| compound | system | method | remark | Hill bulk modulus [GPa] | Hill shear modulus [GPa] |
|---|---|---|---|---|---|
| Al,Ta-codoped polar orthorhombic ZrO2 (Pca2₁) with 12.5% Al and 12.5% Ta on the cation sites | σ = 0, single SQS configuration, Zr24Al4Ta4O64 | r²SCAN | not checked against measurements; uncertain, as one strain is very soft | 136 | 70 |
| monoclinic (P21/c) ZrO2 with Gd on 6.25% of the cation sites, Si on 3.12% of the cation sites and compensating vacancies on 1.56% of the O sites | stress-free, one quasi-random Zr29Gd2SiO63 cell | r²SCAN+rVV10 | not checked against measurements | 194 | 71 |